According to r2SCAN+rVV10, Ba₄I₃Ni (P2/c, #13) has a mean atomic volume of 43 A^3/atom.

At the r²SCAN level, Nb₃Pd₂Rh₃ (Pmmm, #47) shows a mean atomic volume of 15 A^3/atom.

According to r²SCAN, BeK₄O₃ (P1̄, #2) has a mean atomic volume of 18 A^3/atom.

According to r²SCAN, Al₄Pt₂Rh (R3̄m, #166) has a mean atomic volume of 15 A^3/atom.

At the r²SCAN level, GaTaO4 (Pbcn) shows a mean atomic volume of 11 A^3/atom.

At the r²SCAN level, Cd₃Pb₃Y₂ (Pmmm, #47) shows a mean atomic volume of 26 A^3/atom.

At the r2SCAN+rVV10 level, C₁₂H₁₂Cl₃N₂Sb (P1̄, #2) shows a mean atomic volume of 12 A^3/atom.

At the r2SCAN+rVV10 level, NpRb₂S₆Sr₂ (C2/m, #12) shows a mean atomic volume of 31 A^3/atom.

At the r²SCAN level, Ti2V2Mo3 (R-3m) shows a mean atomic volume of 15 A^3/atom.

According to r²SCAN, CoRhSn4 (I4/mcm) has a mean atomic volume of 20 A^3/atom.

At the r2SCAN+rVV10 level, C₁₈H₃₆B₂₀Cu₂ (P1̄, #2) shows a mean atomic volume of 9 A^3/atom.

According to r2SCAN+rVV10, Cs₄Se₉Sn₃Yb (R3, #146) has a mean atomic volume of 34 A^3/atom.